amorphous Si0.63La0.37O1.81 by r2SCAN+rVV10 (remark: a learned potential made the glass) -> density (d) 4.082 g/cc, elastic modulus 71.7 GPa, mean cationic coordination number ⟨CN⟩ 5.20, bond length averaged over all bonds 2.086 Å, formation energy -3.29 eV atom⁻¹
amorphous Zn0.6Ge0.2W0.2O1.6 by r2SCAN+rVV10 (remark: a learned potential made the glass) -> density (d) 5.717 g/cc, elastic modulus 67.3 GPa, mean cationic coordination number ⟨CN⟩ 4.50, bond length averaged over all bonds 1.914 Å, formation energy -1.84 eV atom⁻¹
amorphous Ta50Bi26Nb24 oxide by r2SCAN with HSE06's shift (remark: a learned potential made the glass) -> calculated E_g (Tauc) 4.19 eV, n at 633 nm 2.168
amorphous La0.7Ba0.3O1.35 by r2SCAN (remark: a learned potential made the glass) -> static relative permittivity ε_r 22.2
amorphous Al44Si32Mg24 oxide by r2SCAN with HSE06's shift (remark: a learned potential made the glass) -> calculated E_g (Tauc) 5.76 eV, n at 633 nm 1.606
amorphous Ti0.86Si0.14O2 by r2SCAN (remark: a learned potential made the glass) -> static relative permittivity ε_r 24.7
amorphous As0.46Se0.54 by r2SCAN with HSE06's shift (remark: a learned potential made the glass; this method failed a lab check: Tauc gap, between like materials) -> calculated E_g (Tauc) 1.49 eV
amorphous Zr0.6Nb0.31Hf0.09O2.15 by r2SCAN+rVV10 (remark: a learned potential made the glass) -> density (d) 5.617 g/cc, elastic modulus 120 GPa, mean cationic coordination number ⟨CN⟩ 6.34, bond length averaged over all bonds 2.084 Å, formation energy -3.40 eV atom⁻¹
amorphous tantalum silicon lanthanum oxynitride (Si/(Ta+Si+La) = 0.35, La/(Ta+Si+La) = 0.2, N/(N+O) = 0.4) by HSE06 (remark: a learned potential made the glass) -> calculated energy gap including band tails 3.52 eV
amorphous hafnium lutetium oxynitride (Lu/(Hf+Lu) = 0.21, N/(N+O) = 0.5) by r2SCAN with HSE06's shift (remark: a learned potential made the glass) -> calculated E_g (Tauc) 3.37 eV, n at 633 nm 2.433
amorphous Sr0.45Al0.405Y0.08Si0.065O1.31 by r2SCAN (remark: a learned potential made the glass) -> formation energy -3.214 eV atom⁻¹
amorphous Ge0.4Si0.15S0.45 by HSE06 (remark: a learned potential made the glass) -> calculated E_gap (excl. tail states) 2.08 eV
amorphous silicon zirconium boron calcium oxynitride (Zr/(Si+Zr+B+Ca) = 0.09, B/(Si+Zr+B+Ca) = 0.06, Ca/(Si+Zr+B+Ca) = 0.05, N/(N+O) = 0.75) by r2SCAN (remark: a learned potential made the glass) -> static relative permittivity ε_r 9.09
amorphous Ag0.15Sb0.21Te0.56Se0.08 by r2SCAN with HSE06's shift (remark: a learned potential made the glass) -> n at 1550 nm 4.828
amorphous Si19Ge10Te57S14 by r2SCAN with HSE06's shift (remark: a learned potential made the glass; this method failed a lab check: Tauc gap, between like materials) -> calculated E_g (Tauc) 0.828 eV
amorphous Si-N (27 at.% N, balance Si, 2.700 g/cc) by r2SCAN+rVV10 (remark: a learned potential made the glass) -> elastic modulus 160 GPa, average coordination number 3.75, bond length averaged over all bonds 2.090 Å, formation energy -0.290 eV atom⁻¹, pressure (p) 2.2 GPa
amorphous Ge0.11Te0.39Se0.5 by r2SCAN+rVV10 (remark: a learned potential made the glass) -> density (d) 4.968 g/cc, elastic modulus 16.9 GPa, average coordination number 2.36, bond length averaged over all bonds 2.556 Å, formation energy 0.000124 eV atom⁻¹
amorphous silicon boron oxynitride (B/(Si+B) = 0.22, N/(N+O) = 0.5) by r2SCAN with HSE06's shift (remark: a learned potential made the glass) -> calculated E_g (Tauc) 4.98 eV, n at 633 nm 1.744
amorphous Zr51Bi49 oxide by r2SCAN with HSE06's shift (remark: a learned potential made the glass) -> calculated E_g (Tauc) 3.66 eV, n at 633 nm 2.294
amorphous Ge0.45As0.06Se0.49 by r2SCAN (remark: a learned potential made the glass) -> static relative permittivity ε_r 16.7
amorphous Zn0.5Ge0.24W0.2Ga0.06O1.67 by r2SCAN with HSE06's shift (remark: a learned potential made the glass) -> n at 633 nm 1.910
amorphous B-N (50 at.% N, balance B, 2.370 g/cc) by r2SCAN (remark: a learned potential made the glass) -> static relative permittivity ε_r 6.48
amorphous Ge0.3As0.2Te0.37S0.13 by r2SCAN+rVV10 (remark: a learned potential made the glass) -> density (d) 4.883 g/cc, elastic modulus 23.9 GPa, average coordination number 2.83, bond length averaged over all bonds 2.545 Å, formation energy 0.00993 eV atom⁻¹
amorphous Ge15Se80Te5 by r2SCAN with HSE06's shift (remark: a learned potential made the glass) -> n at 1550 nm 2.599